{"compound": "Al₂CF₂", "space_group": "#164", "method": "r²SCAN+D4", "ΔHf [eV/atom]": -1.78}
{"compound": "TiOF (titanium(III) oxyfluoride)", "space_group": "#123", "method": "r²SCAN", "ΔHf [eV/atom]": -3.37}
{"compound": "ThOs₂Ge₂", "space_group": "#129", "method": "r²SCAN", "ΔHf [eV/atom]": -0.41}
{"compound": "Ca3(PO4)2", "space_group": "R-3m", "method": "r²SCAN", "ΔHf [eV/atom]": -3.12, "measured": "Ca3(PO4)2 (phase not stated): formation enthalpy = -4119 kJ/mol (298 K)"}